Computed values

crystal & symmetry & system & method & remark & result & experimental value \\
\hline
Al$_3$Ni$_2$Co & P4/mmm & - & MS-PBEl & - & density of states within about 0.2 eV of the Fermi level 0.418 states/eV per atom & - \\
ordered Mg$_{1.5}$Zn$_{0.5}$SnO$_3$ & Pm & - & HSE06+BSE & - & binding energy of the lowest direct exciton 0.471 eV; energy of the lowest bright exciton 2.388 eV & - \\
Cu$_2$SiSe$_3$ & Imm2 & - & optB88-vdW & - & density of states within about 0.2 eV of the Fermi level 0.125 states/eV per atom & - \\
Sn$_2$GaCuO$_6$ & R3 & - & MACE-MPA-0 (machine-learned potential) & - & energy of formation -1.52 eV per atom & - \\
Ag$_2$CsBr$_3$ & Immm & - & DFT (PBEsol) & - & lowest optical phonon at the zone centre (negative if imaginary) 20.62 cm⁻¹; mean electronic relative permittivity 4.376; long-wavelength refractive index (mean over directions) 2.092 & - \\
AlVO$_3$ & R-3 & - & DFT (PBEsol) & - & volume 9.2 Å³ per atom & - \\
Lu$_2$SiS & R-3m & on the lattice of Sc2SiS & DFT (r2SCAN) & - & density of states within about 0.2 eV of the Fermi level 0.276 states/eV per atom; mean Fermi velocity 4.991 10⁵ m/s & - \\
NbWAl & Imma & - & HSE12s+SOC & - & calculated band gap 0.00 eV & - \\
Cd$_3$Au$_2$ & P-3m1 & - & optB88-vdW & - & volume 21.9 Å³ per atom & - \\
Sc$_2$LaNS$_2$ & P-3m1 & - & MACE-MPA-0 (machine-learned potential) & without LO-TO splitting & top optical phonon 372 cm⁻¹ & - \\
fluorite-type In$_2$Au & - & - & DFT (r2SCAN) & - & resistivity at 300 K 7.9 μΩ cm & resistivity 6.3 μΩ cm (273 K) \\
ordered PbGe$_{0.5}$Si$_{3.5}$ & Imm2 & on the lattice of Sn2GeSi7 & DFT (r2SCAN) & - & density of states within about 0.2 eV of the Fermi level 0.042 states/eV per atom & - \\
Co$_3$YB$_2$ & P6/mmm & at 20 GPa & HSEsol & - & calculated band gap 0.00 eV & Co3YB2 (P6/mmm) at ambient pressure: band gap 0 eV (a metal, no gap) \\
V$_4$CN$_3$ & Pmm2 & - & DFT (PBEsol) & without LO-TO splitting & top optical phonon 664 cm⁻¹ & - \\
Al$_2$CuPtTi$_2$ & P-6m2 & - & EAM (force field) & - & volume 16.0 Å³ per atom & - \\
rock-salt magnesium selenide & - & +3.6% uniaxial strain along [001], other dimensions held & DFT (PBEsol) & - & energy relative to the unstrained cell 8.918 meV/atom; uniaxial stress, positive in tension 3.727 GPa & - \\
ordered Sn$_{0.6}$Si$_{0.4}$ & Imm2 & - & HISS & - & volume 28.0 Å³ per atom & - \\
Mg3ZnS4 & R-3m & on the lattice of Mg3ZnSe4 & DFT (PBEsol) & - & calculated smallest direct gap 1.772 eV & - \\
FePd$_3$Mn$_4$ & P4/mmm & - & PET-OMat-S (machine-learned potential) & without LO-TO splitting & top optical phonon 247 cm⁻¹ & - \\
InNaS$_2$ & P-3m1 & - & WC+SOC & - & hole mass (harmonic mean over directions) 0.689 m_e & - \\
BaSrMg4Ag6 & P6/mmm & +3% biaxial strain in the (10-10) plane & DFT (r2SCAN) & - & lattice constant c 9.149 Å; density 5.523 g/cm³; mean distance to the nearest neighbour 2.952 Å; shortest distance from Mg to its first shell of neighbours 2.824 Å; longest distance from Mg to its first shell of neighbours 2.922 Å; strain normal to the (10-10) plane -2.002 % & - \\
PbCdF$_6$ & R-3 & - & DFT (r2SCAN) & - & volume 15.6 Å³ per atom & - \\
BiAlCdTe & R3m & - & DFT (PBEsol) & - & elastic constant C44 16.02 GPa; Poisson's ratio (Hill average) 0.309; longitudinal speed of sound in a polycrystal 3.324 km/s; transverse speed of sound in a polycrystal 1.748 km/s; elastic Debye temperature 181.5 K & - \\
ordered In$_{0.4}$Al$_{0.6}$N & I-4m2 & - & DFT (PBEsol) & without LO-TO splitting & top optical phonon 741 cm⁻¹ & - \\